Calculated properties

[LAK] YLuHf4Zr2 (Pmm2) (remark: doubtful: it includes the strain energy of another functional's geometry): energy of mixing from LuHf2Zr and YHf2Zr in the P-6m2 structure = 1.194 meV/atom